crystal  symmetry  theory  average S-site bond length (first coordination sphere) [Å]
C6H7NS3  P21/m, no. 11  HSE06+D3  1.692
ordered PbMg0.5Zn0.5S2  Pm, no. 6  hybrid DFT (HSE06)  2.523
Mg2TeS5  C2/c  DFT (r2SCAN)  2.557
barium yttrium lithium sulfide BaYLiS3  P21/m, no. 11  hybrid DFT (HSE06)  2.574
tantalum niobium sulfide TaNbS5  Pm, no. 6  DFT (r2SCAN)  2.424
BaS6  C2/c  DFT-PBEsol  2.050
ordered Mg0.25Zn0.75WS4  C2, no. 5  DFT (r2SCAN)  2.411
C12H8AgN5S3  C2, no. 5  r²SCAN+D3(BJ)  1.684
ordered Mg0.25Hg0.75S  C2/m, no. 12  hybrid DFT (HSE06)  2.776
ordered CsK0.5Rb0.5S3  Cm, no. 8  DFT (r2SCAN)  2.080
magnesium cadmium zinc sulfide Mg2Cd3ZnS6  P2/m, no. 10  DFT (r2SCAN)  2.654
As1 Au1 S4  C2/c, no. 15  hybrid DFT (HSE06)  2.188
potassium lithium hafnium sulfide K2Li2HfS4  C2/m, no. 12  hybrid DFT (HSE06)  2.470
C7H5BrS2  P21, no. 4  r²SCAN+D3(BJ)  1.568
Ge1 K2 Pb1 S4 Sn1  Cm, no. 8  DFT (r2SCAN)  2.827
I1 Mg1 S2 Sb1  C2/m, no. 12  hybrid DFT (HSE06)  2.740
tin molybdenum sulfide SnMoS4  Cm, no. 8  r²SCAN+rVV10  2.485